Co3PdB2 [Fmm2], under uniaxial strain of +1.5% in the [001] direction by RPBE => magnetic moment per atom 0.54 μB/atom
Ag3AuCu2Sn2 [Amm2], at 10 gigapascals by PBE+D3 => electronic density of states near the Fermi level (within about 0.2 eV) 0.254 states/eV per atom
LiGaCl4 [C2/m] by PBE+D3(BJ) => atomic volume 21.1 Å3/atom
beta-Zn2V2O7 [C2/m], -3.6% uniaxial strain along [100], other dimensions held by DFT-LDA => electron band mass 1.33 mₑ